Computed values

When an H atom (neighbours Ga at 1.54 Å (which has 3 O), Zn at 1.98 Å (4 O); nearest O at 2.37 and 2.54 Å) at an O vacancy with one H 3.5 Å away (charge -1; as H on metal; the missing O was bonded to 2 Ga and 1 Zn; the metals nearest to the vacant site are Ga at 1.3 Å, Ga at 1.8 Å, Zn at 2.1 Å, Ga at 3.2 Å and Ga at 3.5 Å) in amorphous Ga-Zn-O with Ga:Zn = 2:1 is calculated with LAK on r2SCAN geometries (remark: such values missed their lab check, which had only other elements; a learned potential made the glass; metals trap two of the electrons), the quadrupole coupling C_Q of ²H is 0.082 MHz and the field-gradient asymmetry η is 0.16.

We ran PBEsol + Landauer transport on Cu substituting for Al at the Σ7 (321)[-111] symmetric tilt grain boundary in CsCl-type RuAl (3.0 solute atoms per nm²) (remark: the same calculation in r2SCAN missed its lab check on pure metals' clean boundaries; may not be converged) and found that its specific resistance added to the clean boundary's is -0.050 fΩ m², its specific resistance is 1.02 fΩ m², its mean electron reflection probability is 58.3 % and its Landauer conductance per area is 0.5715 ×10¹⁵ S/m².

When Ge_In in indium gallium zinc oxide (ZnInGaO4) in R3m, No. 160 (ordered structure, +1 charge state) is calculated with HSE06 (partly with r2SCAN force constants) + T-matrix (remark: not checked against measurements; the defect's scattering is probably a little low; a charged defect's resonance can depend on the cell's size; the real, disordered material conducts heat much less well), the lowest resonant phonon-scattering frequency (sharp or broad, from the scattering phase shifts) is 2.7 THz.

When a 2-atom Co cluster on α-cristobalite SiO2(101) at 4.9 Cl nm⁻² (lowest-energy 3D or upright configuration) is calculated with r2SCAN+rVV10, the shortest Co-Co distance within the cluster is 2.18 Å, the shortest distance to a surface Cl atom is 2.35 Å, the net Bader charge on the cluster is 0.10 e, the net Hirshfeld spin moment on the cluster is 4.0 μB and the adhesion energy against the free cluster frozen in this shape (positive if bound) is 0.66 eV.

When an N atom (bonded to 4 Ga at 1.92 to 1.99 Å; 3.3 Å from the defect's centre; 3.5 Å into the GaN from the interface) at an N vacancy (charge -1; 4.4 Å into the GaN from the interface) in a stack of (1-100) GaN capped with SiO2 is calculated with HSE06 ΔSCF (remark: atoms' shifts narrowly missed their lab check; one small model of the interface), the core-level N 1s binding-energy shift (relative to the same atom without the defect) is -0.77 eV.

When a bilayer of GaSe-type GaInS2 (S-Ga-In-S from the bottom) on SnS2 in AbC CbbC stacking (stacking written from the bottom layer up, anion sites capitalized, lattice mismatch fully accommodated by strain) is calculated with HSE06-D3(BJ) on r2SCAN+rVV10 geometries (remark: not checked against measurements), the electrostatic potential step (vacuum above minus below) is -440.9 mV.

When the reaction 1/2 [ScCl3]2(g) + SiCl4(g) + 7/2 H2(g) → ScSi(s) + 7 HCl(g) is calculated with ωB97M-V with measured sublimation enthalpies and rev-vdW-DF2's formation energy of the solid (remark: this method missed its lab check), the reaction enthalpy at 298 K is 6.41 eV.

When monoclinic P21/c Hf0.5Zr0.5O2 co-doped with Ba (3.12%) and W (3.12%) on the cation sublattice (0 GPa, Hf15Zr15BaWO64 quasirandom supercell, single configuration) is calculated with HSE06 on r2SCAN+rVV10 geometries (remark: not checked against measurements), the calculated band gap (counting any defect levels) is 3.4 eV.